Calculated properties

## stannite-type InZn2CuSe4
DFT (r2SCAN) results
net magnetic moment μ: 0.00 μ_B/atom